With MACE-MPA-0 (machine-learned potential), we obtain for Fe₃GaZn₂ in P4/mmm a volume per atom of 12.8 Å3/atom.